Calculated properties

Task: estimate the GGA-PBE result for an In<sub>2</sub>GaSb<sub>3</sub>(100) slab in I-4m2 (9.2 Å thick film).
Answer: γ<sub>surf</sub> 0.36 J/m²

Task: estimate the WC result for a (0001) thin film of Zn (approx. thickness 7 Å, Ag instead of the outermost Zn) (remark: doubtful).
Answer: density of states within about 0.2 eV of the Fermi energy 0.253 states/eV per atom

Task: estimate the PBE+D3(BJ) result for a neutral Bi vacancy (site 2 of 6) in Bi3Te2Se in P3m1 (36-atom cell).
Answer: mean outward relaxation of the nearest neighbours around the defect -0.103 Å and maximum atomic displacement in the host lattice 0.272 Å

Task: estimate the GGA-PBEsol result for the (110) surface of VTaC2 in P4/mmm (4.3 Å film).
Answer: average distance from each atom to its closest neighbor 2.057 Å, film thickness t from the outermost nuclear positions 2.181 Å and shortest nearest-neighbor distance 2.009 Å